DFT results

We ran r2SCAN+rVV10 on HPOCl3AsF6 (Pnma) and found that its electrons per atom (filled shells, P 3p) is 1.4, its band centre from the valence band top (filled shells, P 3p) is -4.74 eV, its electrons per atom (filled shells, O 2p) is 4.9, its band centre from the valence band top (filled shells, O 2p) is -3.29 eV, its electrons per atom (filled shells, Cl 3p) is 5.1 and its band centre from the valence band top (filled shells, Cl 3p) is -1.51 eV.

When hexagonal holmium(III) hydroxide is calculated with hybrid DFT (HSE06) (remark: 4f levels left out), the calculated band gap is 5.51 eV.